Calculated properties

Calculations on an O atom (bonded to 2 Ga and 1 Zn at 1.82 to 1.93 Å) in amorphous InGaZnO4 generated with a cooling rate of 3 K/ps (defect-free, melt-quenched sample 2) with r2SCAN (remark: such values missed their lab check; a learned potential made the glass) yield a ¹⁷O quadrupole coupling C_Q (eQV_zz/h) of 4.88 MHz and an asymmetry parameter of the nuclear quadrupole interaction of 0.24.